1. B1 LiCl: GGA-PBE top Γ-point phonon frequency ν_max with the long-range dipole-dipole (LO-TO) correction 383 cm^-1, wavenumber of the LO mode at the zone centre 383 cm^-1; vs expt.: zone-centre LO phonon 398 cm⁻¹ (derived from TO frequency and measured dielectric constants, Lyddane-Sachs-Teller relation)
2. zinc-blende GaP [F-43m]: HSE06+D3 top Γ-point phonon frequency ν_max with the long-range dipole-dipole (LO-TO) correction 416 cm^-1, wavenumber of the LO mode at the zone centre 416 cm^-1; vs expt.: zone-centre LO phonon 402 cm⁻¹ (zincblende, single crystal, 20 K, Raman scattering)
3. NaCl-type YbS: optB86b-vdW (remark: the same as without the splitting, since it is a metal in optB86b-vdW) top Γ-point phonon frequency ν_max with the long-range dipole-dipole (LO-TO) correction 232 cm^-1; vs expt.: zone-centre LO phonon 272 cm⁻¹ (300 K)
4. Ta₂AlC MAX phase [P6₃/mmc]: RPBE (remark: the same as without the splitting, since it is a metal in RPBE) top Γ-point phonon frequency ν_max with the long-range dipole-dipole (LO-TO) correction 650 cm^-1
5. Si-I: PET-MAD, harmonic, on a structure that the potential relaxed and DFT didn't (remark: the same as without the splitting, since it has no polar mode) top Γ-point phonon frequency ν_max with the long-range dipole-dipole (LO-TO) correction 510 cm^-1; vs expt.: zone-centre LO phonon 15.53 THz (degenerate LO and TO at zone centre)
6. zinc-blende AlSb: r²SCAN+D3 top Γ-point phonon frequency ν_max with the long-range dipole-dipole (LO-TO) correction 339 cm^-1, wavenumber of the LO mode at the zone centre 339 cm^-1; vs expt.: zone-centre LO phonon 340 cm⁻¹ (zincblende)
7. zinc telluride ZnTe [F4̄3m]: PBE0 top Γ-point phonon frequency ν_max with the long-range dipole-dipole (LO-TO) correction 206 cm^-1, wavenumber of the LO mode at the zone centre 206 cm^-1; vs expt.: zone-centre LO phonon 207 cm⁻¹ (cubic, 298 K, Raman scattering)
8. hcp Mg [P63/mmc]: PBEsol, harmonic, on the crystal relaxed again in that (remark: the same as without the splitting, since it has no polar mode) top Γ-point phonon frequency ν_max with the long-range dipole-dipole (LO-TO) correction 252 cm^-1
9. hetaerolite (ZnMn₂O₄): HSE top Γ-point phonon frequency ν_max with the long-range dipole-dipole (LO-TO) correction 741 cm^-1